Formula & System & Method & Remark & Orders of magnitude in uptake-rate ratio, oxidized Co over SiO$_2$, at 250 °C \\
\hline
native oxide on Co (wurtzite CoO(0001), 5.7 bridging OH nm⁻²) versus amorphous SiO$_2$ (4.1 OH nm⁻²) & initial uptake of bis(acetylacetonato)dicarbonylruthenium with no inhibitor, precursor at 10 Pa & transition-state theory on r2SCAN+rVV10 (no better than guessing on published processes) & this method missed its lab check on sticking probabilities; first steps on ideal surfaces, not a film's selectivity; one patch of a glass that a learned potential made; the slab has a lower form; this approach missed its lab check on selectivity; uptake on SiO2 is rough; uptake on oxidised Co may be too low & 4.5 \\